According to HSE, orthorhombic SrScAgTe3 [Cmcm, no. 63] has a lowest Γ-point phonon frequency excluding acoustic modes (imaginary reported as negative) of 38.32 cm^-1. According to PET-OMAD-S (machine-learned potential), orthorhombic Sr2InSi [Amm2, no. 38] has a lowest Γ-point phonon frequency excluding acoustic modes (imaginary reported as negative) of 82.07 cm^-1. At the BLYP level, tetragonal CaAuCuGe2 [I-4m2, no. 119] shows a formation energy from the elements of -0.36 eV atom⁻¹. At the MS0 level, trigonal ordered SnSSe0.5Te0.5 [P3m1, no. 156] (remark: doubtful: it includes the strain energy of another functional's geometry) shows a formation energy from the elements of -0.25 eV atom⁻¹. According to r²SCAN, monoclinic ordered Si2.5Ge0.5C2 [Cm, no. 8] has a density of states within about 0.2 eV of the Fermi energy of 0.087 states/eV per atom. According to r2SCAN+D3(BJ), trigonal NbReS3Se [P3m1, no. 156] has a second-order elastic constant C13 of 2.66 GPa, a second-order elastic constant C33 of 75.58 GPa, a second-order elastic constant C44 of 15.28 GPa, a maximum site-projected spin moment of 0.442 μ_B and a Poisson's ratio (Hill) of 0.292. According to SCAN+rVV10, tetragonal SrMg2Si2 [I4/mmm, no. 139] has a volume of 22.2 Å³/atom. According to HSE, orthorhombic Ir5Pt [Cmmm, no. 65] (+2% biaxial strain in the (001) plane, other dimensions held) (remark: without LO-TO splitting) has a highest phonon wavenumber at q = 0 (without LO–TO splitting) of 190 cm^-1. According to PET-OMat-S+D3(BJ) (machine-learned potential), LiGaS2 [I-42d] has a second-order elastic constant C44 of 36.30 GPa, a Poisson's ratio (Hill) of 0.294, an aggregate compressional wave velocity VP of 5.194 km/s, a speed of sound (shear waves, polycrystal) of 2.804 km/s and a Debye temperature (elastic) of 346.3 K. According to HSE, tetragonal SrPtGe3 [I4mm, no. 107] has a volume of 20.5 Å³/atom. According to GGA-PBEsol, chalcopyrite AgInTe2 (-2.4% biaxial strain in the (100) plane, other dimensions held) has a strain energy of 12.01 meV atom⁻¹ and a mean biaxial stress (tension positive) of -2.568 GPa. At the rVV10 level, trigonal ZrPtSe2Te2 [P3m1, no. 156] (+1.5% uniaxial strain along [11-20]) shows a volume of 26.7 Å³/atom.